formula  system  functional  remark  result
clean Ru(0001)  reaction HfCl4 → HfCl3* + Cl* at a full inhibitor layer of (dimethylamino)trimethylsilane (bound by SiMe3(NMe2) → SiC5H14N* + ½ H2; 1.9 per nm²), less one molecule per cell,, lateral cell area 1.57 nm², under 10 Pa of gas  transition-state theory on r2SCAN+rVV10  not checked against measurements; the product can fall back, so it assumes a further step that takes 1 s; with estimated vibrations  log10 of the net rate per site in s⁻¹, ignoring competing reactions (150 °C) -2.8; log10 of the net rate per site in s⁻¹, ignoring competing reactions (250 °C) -2.1; log10 of the net rate per site in s⁻¹, ignoring competing reactions (350 °C) -1.7
Al(N(CH3)2)(Me-amd) adsorbed on Al/Ir-terminated IrAl(110)  Me-amd: N,N'-dimethylacetamidinate  rev-vdW-DF2  -  shortest bond from adsorbate Al to surface Ir 2.44 Å; shortest bond from adsorbate Al to surface Al 2.83 Å; shortest bond from adsorbate N to surface Al 2.05 Å; longest Al-N bond length within the adsorbate 1.94 Å; longest C-N bond length within the adsorbate 1.48 Å; Al-C bond length within the adsorbate 2.35 Å
Cu single atom + V_S(top) in free-standing 1H-TaS₂ monolayer  as adsorbed, incident from above, supercell with 47 atoms in the sheet  rev-vdW-DF2  -  work function (on the atom's side) 5.87 eV
F⁺ fragment ion production via e⁻ + SiF₂(NCO) → SiF(NCO) + F⁺ + 2e⁻ in the gas phase  -  PBE0-D3(BJ)//ωB97X-D3(BJ)  not checked against measurements  thermochemical threshold energy at 0 K 22.09 eV
dissociation of adsorbed ZnF into adsorbed Zn and F on Mo(110)  -  harmonic transition-state theory on r2SCAN+rVV10//rev-vdW-DF2  the same calculation in rev-vdW-DF2 missed its lab check on barriers; the saddle is mainly another motion than the bond's breaking  log10 of the forward rate constant in s⁻¹ (200 °C) 11.9; log10 of the forward rate constant in s⁻¹ (300 °C) 12.0; log10 of the forward rate constant in s⁻¹ (400 °C) 12.1; log10 of the backward rate constant in s⁻¹ (300 °C, per site at unit coverages) 9.0
clean Ag(111)  ordered monolayer of the thiol C2H6S (R-SH → RS* + ½ H2, R = ethyl)  BEEF-vdW on rev-vdW-DF2 geometries  not checked against measurements; without the metal adatoms that real thiolates bind; a small difference, which magnifies errors  reaction energy per added molecule (on going from 3.97 to 4.63 per nm², negative if favourable) -0.5 eV; reaction energy per added molecule (on going from 4.63 to 5.56 per nm², negative if favourable) 0.4 eV
4H-SiC  migration of the Al_{Si}–v_{Si} pair, path: the lowest for long-range travel within one plane, charge -1  DFT (r2SCAN)  a rival form or path lies close; the pair may not be bound; the supercell may bias an open shell's anisotropy; not checked against measurements  lowest principal value of the saddle's elastic dipole less the ground state's orientation average (positive if it expands the crystal) 5.1 eV; middle principal value of the saddle's elastic dipole less the ground state's orientation average (positive if it expands the crystal) 8.4 eV; highest principal value of the saddle's elastic dipole less the ground state's orientation average (positive if it expands the crystal) 31.9 eV
α-cristobalite SiO₂(101) surface with 4.9 single silanol groups per nm²  Al atom (in C4H10AlO4; bonded to O and C, and to 2 O of the surface) of the adsorbed product of the step O-AlMe(OiPr)* + O3 → O-Al(OiPr)(CH2-OOOH)* (earlier: AlMe2(OiPr) monomer binds at O-H and loses Me as CH4), at a coverage of 0.61/nm²  PBEsol ΔSCF on r2SCAN+rVV10 geometries  its lab check passed, but had no case like this; its calibration, in a metal, may not carry over; the product may have lower forms  core-level Al 2p3/2 binding energy (from the vacuum level of the adsorbate-free surface, calibrated to one measured line) 79.55 eV
pristine TiN(100)  reaction [C4H9S]* + SiH2I2 → I* + [C4H9S]SiH2I* at a full inhibitor layer of butanethiol (bound by BuSH → C4H9S* + ½ H2; 5.6 per nm²), less one molecule per cell,, simulation cell cross-section 1.78 nm²  r2SCAN+rVV10  other bonds change too; the reference layer relaxed to a lower form  reacting Si-S distance at the transition state 2.66 Å; reacting I-Ti distance at the transition state 2.91 Å; reacting Si-I distance at the transition state 2.53 Å
V_As centre in the near-interface region of Al₂O₃ on cation-terminated In₀.₅Ga₀.₅As(001)  at a depth of 1.9 Å in In₀.₅Ga₀.₅As from interface 2 with Al₂O₃, bottom In₀.₅Ga₀.₅As(001) face with cation termination, site with bonds to 2 Ga and 2 In  hybrid DFT (HSE06)  one site in one model; one charge is only metastable; the defect moves or rebonds away from this site; includes a wider rearrangement of the stack; this method missed its lab check  transition level above valence band of In0.5Ga0.5As (-1/-3) 1.26 eV; transition level below conduction band of In0.5Ga0.5As (-1/-3) -0.74 eV; transition level above valence band of amorphous Al2O3 (-1/-3) 3.18 eV; transition level below conduction band of amorphous Al2O3 (-1/-3) 2.26 eV; transition level above valence band of In0.5Ga0.5As (-2/-3) 0.84 eV; transition level below conduction band of In0.5Ga0.5As (-2/-3) -0.32 eV
cubic Y₂O₃  Cuᵢ  DD-RSH-CAM  a lower state may be missing; the guest may have taken a host atom's site; the carriers may be the host's own; a further charge may be stable; this method missed its lab check  lowest stable charge -1 e
reaction Ir(C2H4)2(acac)(g) + 3 NH3(g) → Ir(s) + 2 C2H4(g) + 3 HCN(g) + 2 CO(g) + 13/2 H2(g)  acac: acetylacetonate  ωB97M-V with measured sublimation enthalpies  this method missed its lab check  reaction enthalpy at 298 K 7.28 eV